According to r2SCAN+rVV10, one NH3 molecule in amorphous hydrogenated silicon-rich nitride (SiN:H) with 13 atomic percent hydrogen (simulation cell Si52N56H16) (in one cell's bottleneck (nearest atom of the empty glass 1.57 Å from its center), at the TS, where the tightest contact is H···H at 1.31 Å) (remark: the glass is a bond-switching model; bonds of the glass change; for the intact gas, which may also react with the glass; the gas only turns or shifts at the saddle; a lower path may be missing) has a 7th highest harmonic normal-mode frequency of the gas species with the glass network fixed of 910 cm⁻¹, a 8th highest harmonic normal-mode frequency of the gas species with the glass network fixed of 880 cm⁻¹, a 9th highest harmonic normal-mode frequency of the gas species with the glass network fixed of 710 cm⁻¹, a 10th highest harmonic normal-mode frequency of the gas species with the glass network fixed of 360 cm⁻¹ and a 11th highest harmonic normal-mode frequency of the gas species with the glass network fixed of 270 cm⁻¹.

According to r2SCAN+rVV10, one H2 molecule in amorphous GeO2 (at one cell's lowest site, centred 2.89 Å from the nearest atom of the undisturbed glass, closest contact H to O 2.75 Å, at rest) (remark: a learned potential made the glass) has a largest harmonic wavenumber of the guest species with the host immobilized of 4330 cm⁻¹, a 2nd highest harmonic vibrational wavenumber of the guest in the rigid glass of 370 cm⁻¹, a 3rd highest harmonic vibrational wavenumber of the guest in the rigid glass of 320 cm⁻¹, a 4th highest harmonic normal-mode frequency of the gas species with the glass network fixed of 280 cm⁻¹, a 5th highest harmonic normal-mode frequency of the gas species with the glass network fixed of 210 cm⁻¹ and a 6th highest harmonic normal-mode frequency of the gas species with the glass network fixed of 140 cm⁻¹.

According to r2SCAN+rVV10, one triplet O2 molecule in glassy La2Si2O7 (guest stationary in the most stable position of one cell, its centre 2.32 Å from the nearest atom of the empty glass, nearest guest–host pair O–O at 2.76 Å) (remark: a learned potential made the glass; bonds of the glass change; the search can miss sites where the gas takes an electron or reacts) has a largest harmonic wavenumber of the guest species with the host immobilized of 1560 cm⁻¹, a 2nd highest harmonic vibrational wavenumber of the guest in the rigid glass of 180 cm⁻¹, a 3rd highest harmonic vibrational wavenumber of the guest in the rigid glass of 170 cm⁻¹, a 4th highest harmonic normal-mode frequency of the gas species with the glass network fixed of 140 cm⁻¹, a 5th highest harmonic normal-mode frequency of the gas species with the glass network fixed of 110 cm⁻¹ and a 6th highest harmonic normal-mode frequency of the gas species with the glass network fixed of 70 cm⁻¹.

According to r2SCAN+rVV10, one triplet O2 molecule in amorphous Al2O3 (at one cell's lowest site, centred 1.65 Å from the nearest atom of the undisturbed glass, closest contact O to Al 2.55 Å, at rest) (remark: a learned potential made the glass; bonds of the glass change; the search can miss sites where the gas takes an electron or reacts) has a largest harmonic wavenumber of the guest species with the host immobilized of 1570 cm⁻¹, a 2nd highest harmonic vibrational wavenumber of the guest in the rigid glass of 220 cm⁻¹, a 3rd highest harmonic vibrational wavenumber of the guest in the rigid glass of 210 cm⁻¹, a 4th highest harmonic normal-mode frequency of the gas species with the glass network fixed of 180 cm⁻¹, a 5th highest harmonic normal-mode frequency of the gas species with the glass network fixed of 170 cm⁻¹ and a 6th highest harmonic normal-mode frequency of the gas species with the glass network fixed of 100 cm⁻¹.

According to r2SCAN+rVV10, one Ar atom in glassy ZrSiO4 (at one cell's bottleneck, in a ring of 3 Zr, 3 Si and 6 O atoms, centred 0.77 Å from the nearest atom of the undisturbed glass, closest contact Ar to O 2.54 Å, at the transition state) (remark: a learned potential made the glass; bonds of the glass change) has a largest harmonic wavenumber of the guest species with the host immobilized of 280 cm⁻¹ and a 2nd highest harmonic vibrational wavenumber of the guest in the rigid glass of 220 cm⁻¹.

According to r2SCAN+rVV10, one Ar atom in glassy Zr2Al2O7 (at one cell's bottleneck, in a ring of 4 Al, 1 Zr and 5 O atoms, centred 2.17 Å from the nearest atom of the undisturbed glass, closest contact Ar to O 2.39 Å, at the transition state) (remark: a learned potential made the glass; bonds of the glass change; a lower path may be missing) has a largest harmonic wavenumber of the guest species with the host immobilized of 370 cm⁻¹ and a 2nd highest harmonic vibrational wavenumber of the guest in the rigid glass of 270 cm⁻¹.

According to r2SCAN+rVV10, one Xe atom in glassy TiSi2O6 (at one cell's bottleneck, in a ring of 3 Ti, 6 Si and 9 O atoms, centred 1.66 Å from the nearest atom of the undisturbed glass, closest contact Xe to Ti 2.81 Å, at the transition state) (remark: a learned potential made the glass) has a largest harmonic wavenumber of the guest species with the host immobilized of 150 cm⁻¹ and a 2nd highest harmonic vibrational wavenumber of the guest in the rigid glass of 70 cm⁻¹.

According to r2SCAN+rVV10, one CH4 molecule in amorphous As2Se3 (at one cell's bottleneck, centred 2.14 Å from the nearest atom of the undisturbed glass, closest contact H to As 2.55 Å, at the transition state) (remark: a learned potential made the glass; one of the path's saddles is unconfirmed, so the barrier may be too low; a lower path may be missing) has a 13th highest harmonic normal-mode frequency of the gas species with the glass network fixed of 210 cm⁻¹ and a 14th highest harmonic normal-mode frequency of the gas species with the glass network fixed of 180 cm⁻¹.

According to r2SCAN+rVV10, one NH3 molecule in non-crystalline SiOₓ of composition x = 1.5 (Si44O66 cell) (at one cell's bottleneck, in a ring of 10 Si and 4 O atoms, centred 1.7 Å from the nearest atom of the undisturbed glass, closest contact H to O 1.98 Å, at the transition state) (remark: the glass is a bond-switching model; for the intact gas, which may also react with the glass; a lower path may be missing) has a largest harmonic wavenumber of the guest species with the host immobilized of 3500 cm⁻¹, a 2nd highest harmonic vibrational wavenumber of the guest in the rigid glass of 3440 cm⁻¹, a 3rd highest harmonic vibrational wavenumber of the guest in the rigid glass of 3350 cm⁻¹, a 4th highest harmonic normal-mode frequency of the gas species with the glass network fixed of 1630 cm⁻¹, a 5th highest harmonic normal-mode frequency of the gas species with the glass network fixed of 1600 cm⁻¹ and a 6th highest harmonic normal-mode frequency of the gas species with the glass network fixed of 1310 cm⁻¹.

According to r2SCAN+rVV10, one Xe atom in glassy GeS2 (saddle point at a single cell's diffusion bottleneck, whose center is 2.1 Å from the closest atom of the guest-free glass, closest contact d(Xe–S) = 3.35 Å) (remark: a learned potential made the glass; bonds of the glass change; the top is approximate, as no saddle converged) has a largest harmonic wavenumber of the guest species with the host immobilized of 100 cm⁻¹ and a 2nd highest harmonic vibrational wavenumber of the guest in the rigid glass of 60 cm⁻¹.

At the r2SCAN+rVV10 level, one H2 molecule in glassy SnO2 (at rest in the lowest-energy site of one cell, centered 1.91 Å from the nearest atom of the pristine glass, shortest contact H–O 1.84 Å) (remark: a learned potential made the glass; for the intact gas, which may also react with the glass) shows a largest harmonic wavenumber of the guest species with the host immobilized of 4080 cm⁻¹, a 2nd highest harmonic vibrational wavenumber of the guest in the rigid glass of 770 cm⁻¹, a 3rd highest harmonic vibrational wavenumber of the guest in the rigid glass of 670 cm⁻¹, a 4th highest harmonic normal-mode frequency of the gas species with the glass network fixed of 550 cm⁻¹, a 5th highest harmonic normal-mode frequency of the gas species with the glass network fixed of 500 cm⁻¹ and a 6th highest harmonic normal-mode frequency of the gas species with the glass network fixed of 390 cm⁻¹.

At the r2SCAN+rVV10 level, one HCl molecule in amorphous GeSe2 (at one cell's bottleneck, centred 2.19 Å from the nearest atom of the undisturbed glass, closest contact H to Se 2.04 Å, at the transition state) (remark: a learned potential made the glass) shows a largest harmonic wavenumber of the guest species with the host immobilized of 2170 cm⁻¹, a 2nd highest harmonic vibrational wavenumber of the guest in the rigid glass of 500 cm⁻¹, a 3rd highest harmonic vibrational wavenumber of the guest in the rigid glass of 440 cm⁻¹, a 4th highest harmonic normal-mode frequency of the gas species with the glass network fixed of 190 cm⁻¹ and a 5th highest harmonic normal-mode frequency of the gas species with the glass network fixed of 80 cm⁻¹.